Simulation summary

1. PtMgF6 [R-3]: DFT-r2SCAN mean Bader atomic volume of magnesium 4.5 Å^3, mean Bader atomic volume of platinum 12.0 Å^3, mean Bader atomic volume of fluorine 13.6 Å^3
2. YScZn2 [P4/mmm]: DFT-r2SCAN volume-normalised absorption cross-section of a small spherical particle in water over 400–700 nm 16 μm²/μm³, volume-normalised absorption cross-section of a small spherical particle in water over 700–1350 nm 6.4 μm²/μm³